DFT results

We ran r²SCAN+rVV10 on a surface W atom (bonded to 10 W, and to Ga and C of the adsorbate; 0.1 Å above the adsorbate-free surface's top heavy atom) beside the adsorbed product of the step GaMe3 → GaMe2* + Me* on bare W(110) (coverage 0.88 per nm²) (remark: the product may have lower forms) and found that its minimum W–W bond length is 2.70 Å, its longest W–W bond length is 3.25 Å, its d(W–Ga_ads) is 2.61 Å and its d(W–C_ads) is 2.64 Å.